wurtzite-derived Mg2SbN3, start: r²SCAN by G₀W₀@r2SCAN → minimum direct G0W0 band gap (r2SCAN starting point) 3.08 eV, direct QP gap minus fundamental QP gap (G_0W_0 from r2SCAN) 0.00 eV
AgLa2Se (space group Cmcm), neutral V_Ag defect, μ_Ag at the Ag-rich limit by DFT (r2SCAN) → ΔEf 1.1 eV
Pt2Ca3Si2 (space group Pbcm), face: (1 0 0), rich: Si by DFT (r2SCAN) → minimum surface energy among (100) terminations at the Si-rich end of the chemical potential range 0.99 J/m^2, (100) work function (most stable termination, Si-rich limit) 2.78 eV
Mo5W11 (space group Pm) by DFT (r2SCAN) → shear modulus μ 152 GPa, E-modulus 391 GPa
PbCa5Ge2 (space group I4/mcm) by r2SCAN+rVV10 → magnetic moment per atom 0.0 μ_B/atom
(01-12)-oriented HfZnO3 surface (space group R3c) by DFT (r2SCAN) → surface energy γ 1.5 J/m^2
NbSiTe6 (space group C2/m) by r2SCAN+rVV10 → mean atomic volume 29 Å³ per atom
InBiTe (space group Pnma) by r2SCANh → magnetic moment per atom 0.0 μ_B/atom
Zr5Al3 (space group I4/mcm), (211) surface by DFT (r2SCAN) → work function 3.4 eV [expt.: Zr5Al3 (phase not stated): work function 3 eV (1550 K, approximate)]
Sn2HgMgP4 (space group I-4), Li_i defect by a hydrogen-like model (on r2SCAN+rVV10's band mass) (remark: a hydrogen-like estimate) → DD-RSH-CAM donor transition level below the conduction band minimum 0.01 eV, DD-RSH-CAM depth of the defect's deepest level from the nearer band edge 0.01 eV
Cu3PSe3S (space group Cm) by an optimally tuned hybrid with spin-orbit coupling → calculated E_gap 1.1 eV
Ti4Na2O9 (space group C2/m) by DFT (r2SCAN) → magnetic moment per atom 0.0 μ_B/atom